compound  symmetry  method  directionally averaged Drude plasma energy [eV]
Nd2SbTe3  P42/nmc  r2SCAN+rVV10, from the Fermi surface  4.78
Mo2PoSe4  P-3m1  r2SCAN+rVV10, from the Fermi surface  4.21
La2ZnGe6  Amm2  r2SCAN, from the Fermi surface  3.63
PrB2C2  P4/mbm  r2SCAN+rVV10, from the Fermi surface  5.19
Ta3Ni5P4  Pm  r2SCAN, from the Fermi surface  2.37
Pd2Te  Cmcm  r2SCAN, from the Fermi surface  4.10
Li2Si  R-3m  r2SCAN+rVV10, from the Fermi surface  4.17
LaPt2B  P6222  r2SCAN+rVV10, from the Fermi surface  2.76
Ni2PdZn2  I4/mmm  r2SCAN, from the Fermi surface  5.29
ScFeAl5  P4/mmm  r2SCAN, from the Fermi surface  2.57
Pa3Tc3Ga8  Immm  r2SCAN, from the Fermi surface  2.31
L12 Fe3Ni  -  r2SCAN, from the Fermi surface  7.14
LaLuBiO2  C2/m  r2SCAN+rVV10, from the Fermi surface  4.36
Mo2Cu3Ga8  I-43d  r2SCAN, from the Fermi surface  2.46
Mg2NiPdSb2  R3m  r2SCAN+rVV10, from the Fermi surface  5.61
Zr3Pd  P4/mmm  PBE, from the Fermi surface  4.00
Li4Mg2AlSi  P-4m2  r2SCAN, from the Fermi surface  4.28
YPtGe  Pnma  r2SCAN, from the Fermi surface  4.05
CaNi2Si2  I4/mmm  r2SCAN, from the Fermi surface  5.43
La4Pt3  I-43d  PBEsol, from the Fermi surface  2.00
Li4Pt3Si  R32  r2SCAN+rVV10, from the Fermi surface  3.11
Mg5Ga3  I4/mcm  r2SCAN, from the Fermi surface  5.32
Ba2IrB  Cmce  r2SCAN, from the Fermi surface  1.92
ScAu  Pm-3m  r2SCAN, from the Fermi surface  5.90
La4Pt2Au  I-42d  r2SCAN, from the Fermi surface  1.69
Zr2SnN  P63/mmc  r2SCAN+rVV10, from the Fermi surface  5.34
Th2Cu  I4/mcm  r2SCAN, from the Fermi surface  4.22
ScHfI6  R-3  r2SCAN+rVV10, from the Fermi surface  1.71
Sc4Se4S  I4/m  r2SCAN, from the Fermi surface  3.59
Ni2PdBe2  I4/mmm  r2SCAN, from the Fermi surface  5.71
Lu4TcTe2  I4/mcm  r2SCAN+rVV10, from the Fermi surface  1.98
La2CuGe6  Amm2  r2SCAN, from the Fermi surface  3.55